Ga<sub>9</sub>La<sub>2</sub>Rh<sub>3</sub> in Cmcm, No. 63 was studied in r2SCAN, where its bulk modulus equals 116 GPa. Nb12CdSb3 in Fm-3 (spin-orbit: if heavy) was studied in derived from Eliashberg theory (on r²SCAN's linear response, with PBEsol's spin-orbit correction), where its thermodynamic critical magnetic field at 0 K equals 670 mT. Li<sub>4</sub>Pt in I4/m, No. 87 was studied in r2SCAN, where its calculated band gap equals 0.0 eV. BiCuSe2 in Pnma (temperature: 300) was studied in Boltzmann equation in r²SCAN+rVV10, where its κ<sub>l</sub>,avg (300 K, phonon BTE, r2SCAN) equals 1.53 W/m·K, its lattice contribution to the thermal conductivity along the least conducting axis at 300 K, calculated by solving the BTE with the r²SCAN functional equals 0.80 W/m·K, its max/min LTC anisotropy at 300 K (DFT-r2SCAN + BTE) equals 2.81, its average phonon broadening relative to mode frequency at 300 K from the BTE with the r2SCAN functional equals 4.63 % and its coherence fraction κ<sub>C</sub>/(κ<sub>P</sub> + κ<sub>C</sub>) at 300 K from r2SCAN BTE calculations equals 6.34 %. tricobalt phosphide (Co<sub>3</sub>P) in Cmcm, No. 63 was studied in r2SCAN, where its density equals 7.68 g/cm³, its E<sub>compound</sub> − E<sub>competing</sub> phases equals 108 meV/atom, its cohesive energy (E<sub>coh</sub>) equals 4.63 eV/atom and its DOS at the Fermi level equals 0.44 per eV per atom. Within HSE06 with spin-orbit coupling where it matters, at 300 K, InPSSi in Pmn2<sub>1</sub>, No. 31 is found to have an n-type DOS effective mass m<sub>d</sub>* at the HSE06 level of 0.71 m₀. KLiSn<sub>2</sub>Te<sub>3</sub> in P6<sub>3</sub>mc, No. 186 was studied in r²SCANh, of the electrons alone, at long wavelengths, where its birefringence δ equals 1.041 and its refractive index equals 3.376. Br<sub>3</sub>CdK in R-3, No. 148 was studied in r2SCAN, where its density equals 3.84 g/cm³, its E<sub>compound</sub> − E<sub>competing</sub> phases equals 35 meV/atom and its cohesive energy (E<sub>coh</sub>) equals 2.60 eV/atom. Within r²SCAN, with independent particles, ScWB3 in Cmcm is found to have a film extinction coefficient at 365 nm of 2.12 and a film n at 365 nm of 2.87. Within HSE06, yttrium oxyorthogermanate (Y<sub>2</sub>GeO<sub>5</sub>) in Pnma, No. 62 is found to have a calculated smallest direct gap of 5.79 eV and a calculated band gap including spin-orbit coupling of 5.41 eV. CrMn<sub>2</sub>O<sub>6</sub> in P4<sub>2</sub>/mnm, No. 136 was studied in r²SCAN+U, where its volume equals 9 A^3/atom. IO<sub>4</sub>Y<sub>3</sub> in P4/mmm, No. 123 was studied in HSE06, where its calculated smallest direct gap equals 2.96 eV. Within r2SCAN, Ba2C12HF in P-6m2 is found to have a volume of 11 A^3/atom. Within r²SCAN+U, CuHoO<sub>3</sub> in Pnma, No. 62 is found to have a bulk modulus of 152 GPa. Within Boltzmann equation in PET-MAD, on a structure that the potential relaxed and DFT didn't, BaLa2ZnO5 in I4/mcm (temperature: 300) is found to have an average lattice thermal conductivity at 300 K from the Boltzmann transport equation with a machine-learned potential of 2.48 W/m·K, a lattice thermal conductivity (LTC) along the highest-LTC direction, MLFF-based BTE, 300 K of 2.69 W/m·K, a smallest principal value of the MLIP-based BTE lattice thermal conductivity tensor at 300 K of 2.38 W/m·K, a ratio of maximum to minimum directional lattice thermal conductivity at 300 K from the Boltzmann transport equation with a machine learning interatomic potential of 1.13, a directionally averaged lattice thermal conductivity κ<sub>L</sub> of the isotopically pure crystal at 300 K from the phonon BTE with an ML potential of 2.49 W/m·K and an average fractional linewidth Γ/ω at T = 300 K from the phonon BTE with an ML potential of 3.52 %. Al<sub>2</sub>La<sub>4</sub>MgO<sub>12</sub>Si in R-3, No. 148 was studied in r2SCAN, where its bulk modulus equals 186 GPa.